[PET-MAD-S 1.6+D3(BJ) (machine-learned potential)] RhTlF6 (#148): lowest optical phonon at the zone centre (negative if imaginary) = 126.9 cm⁻¹
[PBEsol+DMFT] rhombohedral Ni3Se2: largest lasting moment of a d shell in the paramagnet = 0.098 μB, largest instantaneous moment of a d shell = 1.022 μB, mass enhancement of the quasiparticles = 1.562
[PBEsol] VCsCl6 (#12) (remark: without LO-TO splitting): highest zone-center phonon = 343 cm-1
[HSE06] BiMn2S (#12): density of states within about 0.4 eV of the Fermi level = 0.197 states/eV per atom, spin polarisation near the Fermi level = 1.44 %, largest spin moment on one atom = 4.570 μB
[r2SCAN0] ordered GeSe0.5Te0.5 (#166): volume = 24 Å³/atom
[r²SCAN] ordered Mg0.5Zn0.5O (#141), -2.4% uniaxial strain along [001], other dimensions held: energy relative to the unstrained cell = 5.208 meV/atom, uniaxial stress, positive in tension = -7.484 GPa
[PBEsol] ordered TiTa0.5Nb0.5C2 (#25) (remark: without LO-TO splitting): highest zone-center phonon = 668 cm-1
[r2SCAN+D3(BJ)+SOC] GaAgSTe (#9): volume = 25 Å³/atom